Q: What does r²SCAN give for ordered Mg5Al1.5In0.5 in Cm (remark: doubtful: it includes the strain energy of another functional's geometry)?
A: The ΔH_mix relative to Mg5In2 (C2/m) and Mg5Al2 (C2/m) is 0.156 meV atom⁻¹.